Simulation summary

monoclinic Th4OsRhTe2 [P2/m, #10]; r²SCAN+rVV10; per-atom electron population of the occupied Th(6d) states 2.6; band center ε_6d − E_F of occupied Th states -2.75 eV; per-atom electron population of the occupied Th(5f) states 0.6; band center ε_5f − E_F of occupied Th states -2.24 eV; per-atom electron population of the occupied Os(5d) states 7.0; band center ε_5d − E_F of occupied Os states -2.53 eV